Calculated properties

At the transition-state theory on rev-vdW-DF2//r2SCAN+rVV10 level, MoCl5 adsorbed on a full inhibitor layer of butanethiol (bound by BuSH → C4H9* + S* + ½ H2; 2.7 per nm²), less one molecule per cell, on bare tungsten(110) (1.48 nm² supercell, gas pressure 10 Pa) (remark: not checked against measurements; with estimated vibrations) shows a log10 of the fractional coverage of physisorbed or chemisorbed intact molecules in equilibrium with the gas at 400 °C, not counting reactions of 0.0.
At the scalar-relativistic MP2 level, an isolated pair of neutral Rb and Tc atoms (lowest electronic state found, relative to the separate atoms) (remark: not checked against measurements; less sure, as one determinant describes the pair poorly) shows an interatomic potential energy U(r) at r = 2.4 Å of 0.800 eV, an interatomic potential energy U(r) at r = 2.6 Å of 0.232 eV and an interatomic potential energy U(r) at r = 2.8 Å of -0.114 eV.
At the HSE06 level, the Os adatom defect in free-standing monolayer MoTe₂ (2H phase) shows a lowest-energy charge state for a mid-gap Fermi level of 0.00 e, a most positive thermodynamically stable charge of 1 e and a lowest thermodynamically stable charge state of -1 e.
At the HSE06-D3(BJ)//r2SCAN+rVV10 level, the reaction PH3(g) + H* → PH2* + H2(g) (exchange with a surface group; the two bonds swap partners) at a surface Sn atom next to Ge on Ge(001)-(2×1):H (in-plane supercell area 2.56 nm²) (remark: not checked against measurements) shows a reactant adsorption energy (negative if bound) of -0.26 eV, an energy of reaction between isolated reactants and isolated products of -0.49 eV, a reaction energy to the adsorbed product state, referenced to the separated reactants, before desorption of -0.56 eV and an E_des of the gaseous product of 0.07 eV.
According to harmonic transition-state theory on optB88-vdW//rev-vdW-DF2, dissociation of adsorbed CH₃C(C)CH₂ into CH₃C(C)CH* and H* on Si-terminated TaSi₂(10-12) (remark: the same calculation in rev-vdW-DF2 missed its lab check on barriers) has a log10 k_b (s⁻¹ per site, unit coverages) at 300 °C of 3.3.
According to PBEsol + non-self-consistent spin-orbit coupling on rescaled r2SCAN geometries, a free-standing [100] NW (diameter 1.46 nm) of rhodium aluminide (RhAl) (space group Pm-3m, #221) (38-atom Al₁₉Rh₁₉ repeat unit) has a g(E_F), electronic density of states per atom at the Fermi level of 0.288 states/(eV atom).
At the r2SCAN+rVV10 level, SiCl4 adsorbed on amorphous SiO2 with 2.1 OSiMe3 and 2.1 OH per nm² (coverage 0.69 per nm², intact) (remark: one small patch, and a learned potential made the glass) shows a shortest non-bonded adsorbate Cl to surface O distance of 3.22 Å and a largest change in Si–Cl bond distance upon adsorption of -0.009 Å.
At the HSE06 on r2SCAN+rVV10 geometries level, brookite TiO₂ with 1 Be substituting for Ti and 1 O vacancy per 16 formula units (lowest-energy configuration found, zero stress) (remark: the same calculation in r2SCAN+rVV10 missed its lab check; the rutile cell is partly reconstructed; the rutile cell can't hold a distortion that may lower it; the brookite cell is partly reconstructed; these methods wrongly put other TiO2 phases below rutile; the brookite cell's phonons weren't tested) shows a total energy referenced to the rutile polymorph of -15.5 meV per formula unit.